HSE06+D3(BJ) predicts that Pt3TeSSe4 (space group P3m1, no. 156) (ε_biax = +2% in the (0001) plane, all other strains zero) (remark: doubtful: it relaxed to a cell whose proportions differ from the given one's by over 8%) has a density of states within about 0.2 eV of the Fermi level of 0.238 states/eV per atom, an energy relative to the unstrained cell of 13.83 meV/atom and a mean in-plane stress, positive in tension of 5.435 GPa.
PBEsol+SOC predicts that trigonal Ta$_2$Fe (space group #164) (at 2.5 gigapascals) has a density of states within about 0.2 eV of the Fermi level of 0.772 states/eV per atom.